Computed values

| formula | space group | experiment | theory | remark | E_f [eV atom⁻¹] |
|---|---|---|---|---|---|
| Co₃VSe₄ | P4̄3m | - | PBEsol | - | -0.36 |
| CoMnP₄ | P2/m | - | SevenNet-l3i5 (machine-learned potential) | - | -0.55 |
| HfTaRh2 | P-1 | - | HSE06 | - | -0.82 |
| TiZr₃S₈ | R3̄m | - | SCAN | doubtful: it includes the strain energy of another functional's geometry | -1.76 |
| GaPtRhHf | I4̄m2 | - | HSE06 | - | -1.12 |
| IrSF | P3m1 | - | LDA | - | -1.09 |
| TiMgN₂ | I4₁/amd | - | LDA | - | -1.68 |
| NaInS2 | R-3m | - | PBEsol | - | -0.92 |
| MoHfS₄ | C2/c | - | r2SCAN | doubtful: it includes the strain energy of another functional's geometry | -1.19 |
| FeBa₂SbO₆ | Fm3̄m | - | r²SCAN-L | not the ground state | -2.26 |
| OsSrLi₂O₆ | Fm3̄m | - | PBEsol | - | -1.45 |
| K₃ClBr₂ | P3̄m1 | - | PBEsol+SOC | - | -1.90 |
| SnPd₂La₂As | P6̄m2 | - | r2SCAN | - | -1.16 |
| GaY₂ | I4/mcm | - | r2SCAN | - | -0.47 |
| InZn₂AgSe₄ | I4̄2m | - | SevenNet-0 (machine-learned potential) | - | -0.56 |
| Bi₂In₂PdAg | F222 | - | PET-OMat-S (machine-learned potential) | - | -0.11 |
| TiNb2 | P63/mmc | - | r2SCAN | - | 0.12 |
| In₃CuLa | I4mm | - | PBEsol | - | -0.40 |
| Ga₄Ba₂Se₃STe₄ | Pm | - | PBEsol+D3(BJ) | doubtful: it includes the strain energy of another functional's geometry | -0.87 |
| Ag₂CuMg₃ | P4/mmm | - | vdW-DF | - | -0.21 |
| KRbGa2F6 | P1 | - | PBEsol | - | -2.58 |
| Cd₃BeSe₄ | P4̄3m | - | MS2 | doubtful: it includes the strain energy of another functional's geometry | -0.62 |
| In₂Te₅ | I4/m | In2Te5 (phase not stated): formation enthalpy = -175.3 kJ/mol (298.15 K) | r2SCAN | - | -0.33 |
| Nb2MoRu | Fm-3m | - | mBEEF | - | -0.30 |